DFT results

r2SCAN+rVV10 gives an F atom (bonded to 2 Hf of the surface) of reacted MoF6 (split into F5Mo (on O) and F (on Hf)) on aminated m-HfO2(001) surface with bridging NH2 and bridging OH coverages of 3.8 and 3.8 nm⁻², respectively (at a coverage of 0.95/nm²) (remark: the surface is metastable, as it has a lower form; other products may be lower) a shortest F(adsorbate)–Hf(surface) bond length of 2.10 Å, a distance from F to the farthest surface Hf atom bonded to it of 2.15 Å and a perpendicular height above the outermost heavy atom of the adsorbate-free substrate of -1.0 Å.